Calculated properties

- AuInMg (F-43m, cubic), (210)-oriented surface: DFT (r2SCAN) work function φ 4.04 eV
- Pb2Pt (I4/mcm, tetragonal), (100)-oriented surface: DFT (PBEsol) work function φ 3.72 eV
- manganese tetraboride (Pnnm, orthorhombic), (101)-oriented surface, NM calculation: DFT (r2SCAN) work function φ 4.81 eV
- As2NiZr2 (P6_3/mmc, hexagonal), (10-14)-oriented surface, NM calculation: r2SCAN+rVV10 work function φ 4.07 eV
- Al3Ni2Th (P6/mmm, hexagonal), (11-20)-oriented surface, NM calculation: DFT (r2SCAN) work function φ 4.11 eV
- C3ReY3 (Cmcm, orthorhombic), (010)-oriented surface: DFT (r2SCAN) work function φ 2.47 eV
- Ge2Pt5Rb (Immm, orthorhombic), (100)-oriented surface: DFT (r2SCAN) work function φ 4.05 eV
- Sc2BiTe (Pbcm), (011) surface: DFT (PBEsol) work function φ 3.65 eV
- Zr3BN (Cmcm), (023) surface: DFT (r2SCAN) work function φ 4.02 eV
- alpha-elemental mercury (R-3m, rhombohedral), (02-21)-oriented surface: r2SCAN+rVV10 work function φ 4.40 eV [lab value: Hg (solid, R-3m): work function = 4.49 eV]
- AlIr2Zn (P4/mmm, tetragonal), (103)-oriented surface: DFT (r2SCAN) work function φ 4.78 eV
- AuBaGa (P2_13, cubic), (110)-oriented surface: r2SCAN+rVV10 work function φ 2.43 eV
- GaY (Cmcm, orthorhombic), (010)-oriented surface: r2SCAN+rVV10 work function φ 3.00 eV
- Al6TiW (P4/mmm, tetragonal), (111)-oriented surface: DFT (r2SCAN) work function φ 4.26 eV
- AuTeY2 (Cmcm, orthorhombic), (010)-oriented surface: DFT (r2SCAN) work function φ 3.43 eV
- SiTi2 (I4/mcm, tetragonal), (112)-oriented surface: DFT (r2SCAN) work function φ 3.67 eV